First-principles data

AgTl in P4/mmm was studied in RPBE, where its formation energy equals 0.14 eV per atom. Within PBE+D3(BJ), LiInNF in R3m is found to have a volume of 12.8 Å³ per atom.